DFT results

perovskite LuNdO₃ was studied in DFT (PBE) (remark: 4f levels left out), where its calculated smallest direct gap equals 4.34 eV.